Calculated properties

a-Hf0.5Zr0.5O2 on a-SiO2, interstitial H (charge +1; 2.0 Å into the amorphous SiO2 from the interface; nearest its centre are H at 0.0 Å, O at 1.0 Å and Si at 2.3 Å) in a stack | PBEsol on HSE06 geometries (remark: atoms' shifts narrowly missed their lab check; one small model of the interface) | defect-induced initial-state O 1s binding-energy shift averaged over 2 atoms 3.1 Å from the defect center 0.33 eV | initial-state O 1s binding-energy shift caused by the defect (one atom 3.3 Å from the defect's centre, the 4th highest in value of 4 sorts there) 0.32 eV | initial-state O 1s core-electron binding energy shift (ΔCEBE) induced by the defect on one atom lying 3.3 Å from its centre, the 3rd of 4 classes at that radius from highest to lowest value 0.40 eV | defect-induced ΔE_B(O 1s) (initial state, one atom 3.3 Å from the defect center, 2nd highest of 4 distinct values there) 0.51 eV | change in O 1s binding energy on introducing the defect (initial-state model, single-atom value, highest among 4 kinds of site 3.3 Å from the defect centre) 0.61 eV | initial-state Si 2p core-electron binding energy shift (ΔCEBE) induced by the defect on one atom lying 3.4 Å from its centre, the lower in value of 2 classes at that radius 0.20 eV
amorphous-Al2O3/β-Ga2O3(-201) stack, O vacancy (charge 0; 1.0 Å into the amorphous Al2O3 from the interface; nearest its centre are Al at 1.4 Å, Al at 1.7 Å and Al at 1.9 Å) in a stack | PBEsol on HSE06 geometries (remark: atoms' shifts narrowly missed their lab check; one small model of the interface; the glass has partly ordered) | change in initial-state O 1s binding energy caused by the defect at one atom 3.4 Å from its centre 0.09 eV | change in initial-state Ga 2p binding energy caused by the defect at one atom 3.5 Å from its centre -0.03 eV | change in initial-state O 1s binding energy caused by the defect at one atom 3.5 Å from its centre 0.01 eV | change in initial-state Al 2p binding energy caused by the defect at one atom 3.7 Å from its centre -0.04 eV